## HgIn₂GeAs₄ in I-42m, tetragonal
DFT (r2SCAN) results
total magnetic moment per atom: 0.0 μB/atom

## Hf6Nb2Mn11 in P-6m2
DFT (PBEsol) results
remark: the magnetic order is undecided
total magnetic moment per atom: 0.2 μB/atom

## NiCoMoS₄ in Pmm2, orthorhombic
r2SCAN+rVV10 results
total magnetic moment per atom: 0.1 μB/atom

## IrZn2Sb in P21/c
r2SCAN+rVV10 results
total magnetic moment per atom: 0.0 μB/atom

## Bi₃Sb₅Te₂Se₇S₃ in P2₁/m, monoclinic
r2SCAN+rVV10 results
total magnetic moment per atom: 0.0 μB/atom

## Mn₂SnGe in P2₁, monoclinic
DFT (r2SCAN) results
total magnetic moment per atom: 0.0 μB/atom

## MgSnSe in Cmcm, orthorhombic
r2SCAN+rVV10 results
total magnetic moment per atom: 0.0 μB/atom

## hexagonal bismuth phosphate in P3₁21, trigonal
DFT (r2SCAN) results
total magnetic moment per atom: 0.0 μB/atom